Within GGA-PBEsol, monoclinic ordered Mg0.25Cd0.25Zn0.5O (space group Pm) is found to have a CdZnO2–MgZnO2 mixing energy (P3m1 endmembers as reference) of -1.944 meV per atom.